Simulation summary

Si: silicon with 2 Si removed, in charge state −1, structure 05fbbe | PBEsol | E_rel (start = 0) -0.97 eV
SiO2: α-quartz with 2 F and 2 H added, and 1 O removed, in charge state +2, structure 490cd2 | PBEsol | E_rel (start = 0) -1.21 eV
HfO2: polar orthorhombic HfO2 with 1 N added and 3 O removed, in charge state −1, structure acccff | PBEsol | E_rel (start = 0) -0.30 eV
MoS2: monolayer MoS2 with 3 Mo removed, structure 6df25c | PBEsol | E_rel (start = 0) -0.10 eV